DFT-PBEsol gives AuGeAs [R3m, no. 160] an elastic constant C33 of 293.3 GPa, an elastic constant C44 of 10.43 GPa and a Poisson's ratio (Hill average) of 0.312.
DFT-PBEsol predicts that intermetallic RuIrNiAl3 [P3m1, no. 156] has an elastic constant C33 of 395.2 GPa, an elastic constant C44 of 74.86 GPa, a Drude plasma energy (mean over directions) of 4.613 eV, a Drude plasma energy (in the basal plane) of 4.623 eV, a Drude plasma energy (along c) of 4.593 eV and a resistivity times mean free path, ρλ (mean over directions) of 13.55 10⁻¹⁶ Ω m².
DFT-PBEsol predicts that YV2Ge2 [I4/mmm] has an elastic constant C33 of 259.4 GPa, an elastic constant C44 of 98.24 GPa and a Poisson's ratio (Hill average) of 0.320.
DFT-PBEsol predicts that cesium actinium selenide (CsAcSe2) [P6_3/mmc, no. 194] has an elastic constant C33 of 50.45 GPa, an elastic constant C44 of 16.70 GPa, a Poisson's ratio (Hill average) of 0.274, a longitudinal speed of sound in a polycrystal of 3.066 km/s, a transverse speed of sound in a polycrystal of 1.710 km/s and an elastic Debye temperature of 169.7 K.
DFT-PBEsol predicts that calcium rhodium phosphide (CaRhP) [P6_3/mmc, no. 194] has an elastic constant C33 of 99.61 GPa, an elastic constant C44 of 31.58 GPa, a Poisson's ratio (Hill average) of 0.350, a longitudinal speed of sound in a polycrystal of 5.314 km/s, a transverse speed of sound in a polycrystal of 2.555 km/s and an elastic Debye temperature of 320.1 K.
DFT-r2SCAN gives calcium beryllium phosphide (CaBe2P2) [P-3m1, no. 164] an elastic constant C33 of 183.0 GPa, an elastic constant C44 of 56.64 GPa, a Poisson's ratio (Hill average) of 0.195, a longitudinal speed of sound in a polycrystal of 8.345 km/s, a transverse speed of sound in a polycrystal of 5.135 km/s and an elastic Debye temperature of 668.6 K.
DFT-HSE06 predicts that intermetallic Pt2CoAl3 [P4/mmm, no. 123] has an elastic constant C33 of 274.7 GPa, an elastic constant C44 of 81.15 GPa, a Poisson's ratio (Hill average) of 0.318, a longitudinal speed of sound in a polycrystal of 5.337 km/s, a transverse speed of sound in a polycrystal of 2.758 km/s and an elastic Debye temperature of 388.3 K.
optB88-vdW gives Pt3STe3Se2 [R3, no. 146] an elastic constant C33 of 44.02 GPa, an elastic constant C44 of 25.88 GPa, a highest zone-centre vibration of the computed cell of 251.3 cm⁻¹ and a Poisson's ratio (Hill average) of 0.262.
DFT-PBEsol gives CdZn3SeTe3 [R3m, no. 160] an elastic constant C33 of 89.13 GPa, an elastic constant C44 of 18.94 GPa, a highest zone-centre vibration of the computed cell of 184.8 cm⁻¹, a Poisson's ratio (Hill average) of 0.315, a longitudinal speed of sound in a polycrystal of 3.711 km/s and a transverse speed of sound in a polycrystal of 1.929 km/s.
DFT-PBEsol predicts that Mg3BN3 [P4/mmm, no. 123] has an elastic constant C33 of 268.5 GPa, an elastic constant C44 of 23.36 GPa, a Poisson's ratio (Hill average) of 0.306, a longitudinal speed of sound in a polycrystal of 8.256 km/s, a transverse speed of sound in a polycrystal of 4.363 km/s and an elastic Debye temperature of 659.7 K.
DFT-PBEsol gives intermetallic BaSc3Al8 [P3m1, no. 156] an elastic constant C33 of 87.85 GPa, an elastic constant C44 of 49.74 GPa, a Poisson's ratio (Hill average) of 0.252, a longitudinal speed of sound in a polycrystal of 6.086 km/s, a transverse speed of sound in a polycrystal of 3.505 km/s and an elastic Debye temperature of 430.9 K.
DFT-HSE06 gives zirconium cobalt germanide (ZrCoGe2) [P4/nmm, no. 129] an elastic constant C33 of 204.1 GPa, an elastic constant C44 of 109.6 GPa, a Poisson's ratio (Hill average) of 0.226, a longitudinal speed of sound in a polycrystal of 5.877 km/s, a transverse speed of sound in a polycrystal of 3.497 km/s and an elastic Debye temperature of 458.9 K.
DFT-PBEsol predicts that calcium silver zinc silicide (CaAgZnSi2) [I-4m2, no. 119] has an elastic constant C33 of 172.9 GPa, an elastic constant C44 of 57.50 GPa, a Poisson's ratio (Hill average) of 0.256, a longitudinal speed of sound in a polycrystal of 5.486 km/s, a transverse speed of sound in a polycrystal of 3.142 km/s and an elastic Debye temperature of 397.0 K.
DFT-PBEsol predicts that barium ruthenium cobalt arsenide (BaRuCoAs2) [I-4m2, no. 119] has an elastic constant C33 of 106.1 GPa, an elastic constant C44 of 42.40 GPa, a Drude plasma energy (mean over directions) of 3.258 eV, a Drude plasma energy (in the basal plane) of 3.516 eV, a Drude plasma energy (along c) of 2.669 eV and a resistivity times mean free path, ρλ (mean over directions) of 19.09 10⁻¹⁶ Ω m².
DFT-PBEsol gives Ag2LaAs2 [P-3m1] an elastic constant C33 of 113.2 GPa, an elastic constant C44 of 12.42 GPa, a Drude plasma energy (mean over directions) of 4.309 eV, a Drude plasma energy (in the basal plane) of 4.275 eV, a Drude plasma energy (along c) of 4.375 eV and a resistivity times mean free path, ρλ (mean over directions) of 14.52 10⁻¹⁶ Ω m².
DFT-PBEsol gives Nb3AsP2 [P-6m2, no. 187] an elastic constant C33 of 394.4 GPa, an elastic constant C44 of 192.7 GPa, a Drude plasma energy (mean over directions) of 2.138 eV, a Drude plasma energy (in the basal plane) of 1.877 eV, a Drude plasma energy (along c) of 2.581 eV and a resistivity times mean free path, ρλ (mean over directions) of 45.19 10⁻¹⁶ Ω m².
DFT-PBEsol gives intermetallic Ru7Rh2 [P-31m, no. 162] an elastic constant C33 of 684.0 GPa, an elastic constant C44 of 185.8 GPa, a Poisson's ratio (Hill average) of 0.234, a longitudinal speed of sound in a polycrystal of 6.995 km/s, a transverse speed of sound in a polycrystal of 4.119 km/s and an elastic Debye temperature of 572.3 K.
DFT-PBEsol predicts that intermetallic Ru2Cu3 [I4/mmm, no. 139] has an elastic constant C33 of 254.2 GPa, an elastic constant C44 of 118.6 GPa, a Drude plasma energy (mean over directions) of 6.382 eV, a Drude plasma energy (in the basal plane) of 7.484 eV, a Drude plasma energy (along c) of 3.187 eV and a resistivity times mean free path, ρλ (mean over directions) of 5.746 10⁻¹⁶ Ω m².
DFT-PBEsol predicts that intermetallic Ta2W3Ru2 [R-3m, no. 166] has an elastic constant C33 of 486.4 GPa, an elastic constant C44 of 94.00 GPa, a Poisson's ratio (Hill average) of 0.340, a longitudinal speed of sound in a polycrystal of 5.017 km/s, a transverse speed of sound in a polycrystal of 2.471 km/s and an elastic Debye temperature of 330.6 K.
DFT-PBEsol predicts that intermetallic Y4InAl [P-6m2, no. 187] has an elastic constant C33 of 103.9 GPa, an elastic constant C44 of 37.56 GPa, a Poisson's ratio (Hill average) of 0.298, a longitudinal speed of sound in a polycrystal of 4.278 km/s, a transverse speed of sound in a polycrystal of 2.294 km/s and an elastic Debye temperature of 255.9 K.
DFT-PBEsol gives Sn3Ge2Pb [I-4m2] an elastic constant C33 of 64.58 GPa, an elastic constant C44 of 27.11 GPa, a Poisson's ratio (Hill average) of 0.293, a longitudinal speed of sound in a polycrystal of 3.434 km/s, a transverse speed of sound in a polycrystal of 1.858 km/s and an elastic Debye temperature of 195.3 K.
DFT-PBEsol predicts that intermetallic ScHf3Zr2 [P-62m, no. 189] has an elastic constant C33 of 184.3 GPa, an elastic constant C44 of 48.46 GPa, a Drude plasma energy (mean over directions) of 3.220 eV, a Drude plasma energy (in the basal plane) of 3.395 eV, a Drude plasma energy (along c) of 2.837 eV and a resistivity times mean free path, ρλ (mean over directions) of 19.20 10⁻¹⁶ Ω m².
DFT-PBEsol gives hafnium zirconium molybdenum nitride (HfZrMoN3) [P6_3mc, no. 186] an elastic constant C33 of 508.7 GPa, an elastic constant C44 of 94.89 GPa, a Poisson's ratio (Hill average) of 0.318, a longitudinal speed of sound in a polycrystal of 6.637 km/s, a transverse speed of sound in a polycrystal of 3.430 km/s and an elastic Debye temperature of 515.1 K.
HISS predicts that intermetallic TaRu3Al2 [P4/mmm, no. 123] has an elastic constant C33 of 470.0 GPa, an elastic constant C44 of 121.5 GPa, a Poisson's ratio (Hill average) of 0.256, a longitudinal speed of sound in a polycrystal of 6.481 km/s, a transverse speed of sound in a polycrystal of 3.710 km/s and an elastic Debye temperature of 510.1 K.